First-principles data

HSE06 predicts that Cr3Au (space group Pm-3n) has a volume of 12.6 Å³/atom.
HSE06 gives vanadium monoselenide (space group P63/mmc) (+2.4% biaxial strain in the (10-10) plane) (remark: not the ground state) a calculated band gap of 1.47 eV.
r2SCAN gives iron tetraboride (space group Pnnm) (+2% uniaxial strain along [010]) a DOS near E_F (about ±0.2 eV) of 0.324 states/eV per atom, an energy difference ΔE with respect to the unstrained lattice of 6.018 meV atom⁻¹ and a uniaxial tensile stress (negative in compression) of 13.80 GPa.
WC predicts that NiBi2O6 (space group P42/mnm) (no spin) (remark: doubtful: it includes the strain energy of another functional's geometry) has a ΔE relative to the ferromagnetic (FM) start of -409.5 meV per Ni atom.
PBEsol gives BaNiGa2 (space group Cmcm) (+3.38% shear strain between [001] and [010]) a calculated band gap of 0.00 eV.
HSE06 gives W2AlC (space group P63/mmc) a single-crystal elastic constant C33 of 389.9 GPa, a single-crystal elastic constant C44 of 147.4 GPa, a ν_VRH of 0.276, a polycrystalline longitudinal sound velocity of 5.523 km s⁻¹, a polycrystalline shear wave velocity of 3.072 km s⁻¹ and an elastic-constant Debye temperature T_D of 431.9 K.
LDA predicts that InGaAl5As7 (space group R3m) (on the lattice of InGaAl5P7) has a calculated minimum vertical band gap of 0.992 eV.
LAK gives hexagonal tungsten(VI) oxide (space group P6/mmm) (+2% biaxial strain in the (11-20) plane) (remark: doubtful) a directionally averaged hole effective mass (harmonic mean) of 1.889 m₀.
PBEsol gives Nb3Mo3SnGe (space group R3) an E_f of -0.25 eV atom⁻¹.
PBEsol predicts that MnFePtCo (space group Imm2) has a largest Co–ligand distance in the first coordination shell of 2.605 Å.
optB88-vdW gives Ba3Fe2CuO8 (space group Pmmm) a total magnetic moment per atom of 0.53 Bohr magnetons per atom.
PBEsol+DMFT gives PdInSn (space group R3m) (on the lattice of AgInSn) a maximum long-time d-shell magnetic moment in the paramagnetic phase of 0.000 Bohr magnetons, a largest equal-time local magnetic moment of any d shell of 0.657 Bohr magnetons and a m*/m_band of 1.006.
HSE06 predicts that Cs2NiIClBr2 (space group Pm) (on the lattice of Cs2PtIClBr2) has a calculated minimum vertical band gap of 2.892 eV, a G_VRH of 4.84 GPa, an isotropic Young's modulus in the Voigt–Reuss–Hill (VRH) scheme of 12.02 GPa, a ν_VRH of 0.241, a polycrystalline longitudinal sound velocity of 2.019 km s⁻¹ and a polycrystalline shear wave velocity of 1.180 km s⁻¹.
r2SCAN gives KAgPtF6 (space group P312) (-2% biaxial strain in the (0001) plane) a volume of 17.5 Å³/atom.
MACE-MPA-0 (machine-learned potential) predicts that Co7Sn3 (space group C2/m) has a B_0 of 162 GPa.
EV93 gives HfVSeTe3 (space group Pm) (on the lattice of HfNbSeTe3) a DOS near E_F (about ±0.2 eV) of 0.426 states/eV per atom, a spin polarization near E_F of 61.59 % and a maximum site-projected spin moment of 1.566 Bohr magnetons.
GW (G0W0 from r²SCAN) gives C10H4Cl2N2S (space group P-1) a calculated band gap of 3.54 eV.
PBEsol predicts that PbBeSSe (space group Cm) has a volumetric mass density of 5.780 g/cm³, a mean distance to the closest neighbouring atom of 2.293 Å, a lattice constant a of 15.13 Å, a b of 3.705 Å, a unit-cell edge length c of 7.160 Å and a β angle of the conventional unit cell of 110.5 degrees.
PBEsol gives Y2Pd6In (space group P-3m1) a G_VRH of 21.70 GPa, an isotropic Young's modulus in the Voigt–Reuss–Hill (VRH) scheme of 61.60 GPa, a single-crystal elastic constant C11 of 196.6 GPa, a single-crystal elastic constant C12 of 91.21 GPa, a single-crystal elastic constant C13 of 104.5 GPa and a single-crystal elastic constant C33 of 152.8 GPa.
PBEsol+DMFT gives ordered Ta0.625Nb0.375 (space group Im-3m) a maximum long-time d-shell magnetic moment in the paramagnetic phase of 0.129 Bohr magnetons, a largest equal-time local magnetic moment of any d shell of 1.735 Bohr magnetons and a m*/m_band of 1.045.
PBEsol predicts that RaSr2PdO5 (space group Immm) has a volume of 15.3 Å³/atom.
OFR2 predicts that BaFeSbO6 (space group P312) (spins alternating (10-11) planes) has a maximum site-projected spin moment of 2.274 Bohr magnetons.
SevenNet-l3i5 (machine-learned potential) predicts that HgTaNi2 (space group P4/mmm) has a volume of 15.3 Å³/atom.
PBEsol gives Rb6O2ClBr (space group Cmmm) a volume of 31.3 Å³/atom.